Simulation summary

r2SCAN run on W2N (space group I41/amd), free-standing 0.79 nm thick (001) film, 12 atomic layers, both faces W-terminated and cut 0.14 Å above the next N layer (remark: not checked against measurements) finished: per-atom excess energy E_exc vs. bulk (0 K) = 0.409 eV per atom, effective surface energy γ_eff at 0 K (excess energy per nominal area) = 2.13 J/m^2
DD-PBE0 run on Cl-for-O substitution in amorphous In-Ga oxide with 1 In to every 1 Ga (remark: a learned potential made the glass; not checked against measurements; the sites that gave a value needn't be typical) finished: standard deviation over sites of the Fermi level, counted upwards from the conduction band minimum, at which the ion takes two electrons and parts into a neutral O vacancy and a distant ion (charge +1) = 0.39 eV
PBEsol on r2SCAN geometries run on ZrN (space group Fm-3m), Ti on Zr's site at the coherent twin boundary through the cations on (111) (remark: not checked against measurements) finished: segregation energy at the site closest to the fault plane (negative = bound) = 0.251 eV, ΔE_seg (most favorable site near the fault, negative = segregation favored) = 0.038 eV
r2SCAN + transition-state theory run on interstitial oxygen in amorphous indium gallium zinc oxide (In:Ga:Zn = 10:1:1), mean of the values at the individual sites (remark: a learned potential made the glass; not checked against measurements; it may sooner change its charge at most sites; a lower hop is often missed) finished: log10(rate/s⁻¹) of the lowest-barrier onward hop of the spare oxide ion, q = -2, T = 100 °C = 0.2, log10(rate/s⁻¹) of the lowest-barrier onward hop of the spare oxide ion, q = -2, T = 250 °C = 3.8, log10(rate/s⁻¹) of the lowest-barrier onward hop of the spare oxide ion, q = -2, T = 400 °C = 5.9
HISS run on S on the N site of a two-Si-coordinated N dangling bond near the interface of Si3N4 on the polar surfaces of GaN, 2.5 Å from the N-face GaN (000-1) interface (interface 2) into the amorphous Si3N4 (remark: one site in one model; not checked against measurements) finished: passivation reaction energy (negative if exothermic) exchanging atoms with orthorhombic S8 and N2 molecules (Fermi level at mid-gap of GaN) = -1.77 eV
DD-RSH-CAM run on ordered In0.25Al0.75P (space group P-43m, No. 215), Al-site Ti, atomically ordered alloy (remark: less sure for a partly filled d or f shell; this method missed its lab check) finished: donor level (+1/0) above Ev = 0.68 eV, donor level (+1/0) below Ec = 1.87 eV, acceptor level (0/-1) above Ev = 2.01 eV, acceptor level (0/-1) below Ec = 0.54 eV
ωB97M-V/SMD//B3LYP-D4 run on the aqueous cleavage of the In-O bond of In(OH)2(H2O)-OZn(OH)(H2O)2 (a cluster model of an oxide of In, Ga, Zn or Sn, such as IGZO or ITO) by HF2⁻, 3 further explicit waters, etchant at 1 mol/L, a path on which the metal first binds the new group (remark: this method missed its lab check; the metal has fewer neighbors than in many solids, so may react far more easily than its film; the metal may hold too few waters; ωB97M-V's barriers on metals are below measured ones; forms with a further bridge, which can be much lower, were left out) finished: gas-phase electronic component of the free-energy barrier at 25 °C = 41.1 kJ/mol, implicit solvation contribution to the free energy barrier at 25 °C = -0.6 kJ/mol, zero-point energy contribution to the Gibbs free energy of activation at 25 °C = -5.5 kJ/mol, thermal enthalpy correction to ΔG‡ (excluding ZPE) at 25 °C = -0.4 kJ/mol, −TΔ‡S (25 °C) = -0.3 kJ/mol
harmonic transition-state theory on optB88-vdW//rev-vdW-DF2 run on elementary step Si3H8(ads) + I(ads) → SiH3SiH2SiH2(ads) + HI(ads) on tetragonal MoSi2(112) (Si termination) precovered with 5.6 I nm⁻², 1.24 nm² surface supercell (remark: the same calculation in rev-vdW-DF2 missed its lab check on clean surfaces' barriers; the surface itself rearranges; the layer rearranges into a higher form than its reference, and a lower one may exist; the barrier may be far too high, as the path may not begin at the reactant's lowest pose; the search may have missed a lower arrangement of the layer) finished: log10(kf/s⁻¹) at 200 °C, per site at unit coverages = -2.4, log10(kf/s⁻¹) at 300 °C, per site at unit coverages = 0.2, log10(kf/s⁻¹) at 400 °C, per site at unit coverages = 2.1, log10 of the reverse rate coefficient in s⁻¹ per surface site at 300 °C, for unit coverages of the reacting species = 4.5
HSE06 run on ferroelectric orthorhombic HfO2, O-site C paired with the O vacancy, charge +3, spin 1/2, on the O site with 3 Hf at a mean 2.10 Å and the O site with 4 Hf at a mean 2.18 Å, about C1 symmetry, nucleus: O with 3 Hf at 2.03 to 2.14 Å, 2.66 Å from the atom with the most spin (remark: the electron may be partly the host's own) finished: atomic p spin population ρp (PAW sphere) = 0.024 electrons
r2SCAN ΔSCF on r2SCAN+rVV10 geometries run on hydroxylated anatase TiO2 (001) facet with 4.7 singly coordinated OH groups per nm², C atom (in C4H12NSi; bonded to 2 H, N and C; one of 2 alike) of the adsorbed product of the step O-H* + SiH2(NEt2)2 → O-SiH2(NEt2)* + HNEt2, 0.78 nm⁻² coverage (remark: not checked against measurements; the real surface's full reconstruction is left out; the product may have lower forms) finished: C 1s CLS relative to the free SiH2(NEt2)2 molecule, C bound to 2 H, N and C = -0.55 eV, initial-state part of the C 1s shift (relative to C bonded to 2 H, N and C in gaseous SiH2(NEt2)2) = 0.46 eV, final-state (screening) part of the C 1s shift (relative to C bonded to 2 H, N and C in gaseous SiH2(NEt2)2) = -1.01 eV
PBEsol run on tetragonal (P42/nmc) ZrO2, clamped to the polar phase's (011) plane at -1% biaxial strain, in its own lowest orientation (remark: the same calculation in r2SCAN+rVV10 missed its lab check) finished: energy above the polar Pca2_1 film = 22.5 meV per formula unit
B3LYP-D4/C-PCM run on second transition state in the aqueous cleavage of the In-O bond of In(OH)2(H2O)-OGa(OH)2(H2O) (a cluster model of an oxide of In, Ga, Zn or Sn, such as IGZO or ITO) by H3PO4, 3 further explicit waters, etchant at 1 mol/L, a path on which the metal first binds the new group; at this point: In-O breaks finished: In–O distance to the leaving group = 2.762 Å, absolute value of the imaginary frequency = 83 cm-1
HSE06-D3(BJ)//r2SCAN+rVV10 run on bare alpha-Al2O3(0001), etch step *AlF2 + HF(g) → *AlF2-F + H (on 1 O), where F is shared with Al (HF splitting its H-F bond; once the site has reacted with 2 HF), surface unit cell of 1.37 nm² (remark: not checked against measurements) finished: energy of reaction, separated reactants to product = -3.27 eV
HSE06 run on alpha-quartz SiO2 (space group P3221), Mg on Si's site next to a vacancy of O, net spin 0 μB at charge 0 and 1 μB at charge -1, in a metastable form at charge -1 (remark: one vibration describes it poorly; from an extrapolated curve; such values missed their lab check) finished: electron–phonon coupling strength (Huang–Rhys factor) in charge state -1, from the geometry of charge state 0 = 190
rev-vdW-DF2 run on Mo/N-terminated β-Mo2N(001) with adsorbed Mo(NH)(PF3)4 (remark: a bond is so stretched that an adsorbate may be little more than its pieces; some starts fell apart, so it may be short-lived) finished: smallest bond length between Mo of the adsorbate and N of the surface = 2.16 Å, smallest bond length between P of the adsorbate and Mo of the surface = 2.29 Å
HISS run on interstitial H in amorphous In-Ga oxide (In:Ga = 2:1), 180-atom sample no. 1, Fermi level at the conduction band minimum, against ½H2 (remark: a learned potential made the glass; not checked against measurements; includes a lasting rearrangement of the glass) finished: lowest formation energy over all sites for a hydroxyl next to two trapped electrons at charge -1 = -0.07 eV